Simulation summary

According to revPBE, rock-salt KCl in Fm-3m has a low-frequency dielectric constant of 6.5. In the lab, it shows a static permittivity of 4.68 (temperature doubtful, printed as about 20 K).

According to DFT (r2SCAN), magnesium silicide in Fm-3m has a low-frequency dielectric constant of 19.7. As measured, it has a static permittivity of 20.

At the r2SCAN+D3 level, cubic sodium tungstate shows a low-frequency dielectric constant of 5.5. Experimentally, Na2WO4 (Fd-3m) has a static permittivity of 5.7 (ceramic, microwave frequency, cold sintered, optimized sintering and heat treatment).

According to PBEsol+U, cobalt(II) bromide in P-3m1 (remark: on the crystal relaxed again in that) has a low-frequency dielectric constant of 6.2.